{"formula": "tetragonal FeNi2Pt", "sg": "I-4m2", "xc": "r2SCAN", "bulk modulus B [GPa]": 214}
{"formula": "BeP2", "sg": "C2/c", "case": "Cl substituting for Be (site 2 of 2), 1 in 8", "xc": "LDA", "calculated max. energy gap near E_F [eV]": 0.776, "calculated occupied-unoccupied gap [eV]": 0.000}
{"formula": "cubic Ba2O6SnTi", "sg": "Fm-3m", "case": "vanadium dopant on a tin site, 1/4 substitution", "xc": "MGGAC", "net spin magnetization integrated over the cell [μ_B]": 1.001, "highest spin magnetic moment among all atomic sites [μ_B]": 0.949}
{"formula": "trigonal Au2In6Sn", "sg": "P-3m1", "case": "(10-10) slab, 12.1 Å thick film", "xc": "HSE06", "remark": "doubtful", "average DOS within approximately ±0.2 eV of the Fermi level [states/eV per atom]": 0.309}
{"formula": "rhombohedral N4TiVZr2", "sg": "R3m", "xc": "PET-OMAD-S (machine-learned potential)", "remark": "without LO-TO splitting", "highest Γ-point phonon frequency [cm^-1]": 598}
{"formula": "tetragonal MgScZr2", "sg": "P4mm", "case": "(110) slab, 4.5 Å thick film", "xc": "PET-MAD-S 1.6 (machine-learned potential)", "γ_surf [J m⁻²]": 1.24}
{"formula": "Cs4Au2AsBi", "sg": "Amm2", "xc": "HSE06", "calculated max. energy gap near E_F [eV]": 1.524, "calculated occupied-unoccupied gap [eV]": 1.524}
{"formula": "trigonal GaIn2N3", "sg": "P31m", "case": "neutral indium monovacancy (site 2 of 2), supercell size: 36 atoms", "xc": "PBEsol+SOC", "remark": "doubtful: the moment doesn't fit the electron count, so bands are partly filled on this k-mesh", "net spin magnetization integrated over the cell [μ_B]": 2.856, "highest spin magnetic moment among all atomic sites [μ_B]": 0.437, "magnitude of the largest atomic orbital magnetic moment [μ_B]": 0.000}
{"formula": "Pt5Ni", "sg": "Cmmm", "xc": "HSE06", "average DOS within approximately ±0.2 eV of the Fermi level [states/eV per atom]": 0.588, "spin polarisation near the Fermi level [%]": 7.86, "highest spin magnetic moment among all atomic sites [μ_B]": 1.428}
{"formula": "tetragonal Cu2LaP2", "sg": "P4/nmm", "xc": "PBEsol+SOC", "average DOS within approximately ±0.2 eV of the Fermi level [states/eV per atom]": 0.200}
{"formula": "orthorhombic MoNi2", "sg": "Cmcm", "xc": "WC", "average DOS within approximately ±0.2 eV of the Fermi level [states/eV per atom]": 0.572}
{"formula": "tetragonal Co2Ni2Pd", "sg": "I4/mmm", "case": "(001) slab, 8.8 Å thick film", "xc": "r2SCAN", "γ_surf [J m⁻²]": 2.36}